Q: What does r2SCAN meta-GGA give for LaIr₃Pt₂ (space group P6/mmm, #191)?
A: The electronic density of states near the Fermi level (within about 0.4 eV) is 0.768 states/eV per atom.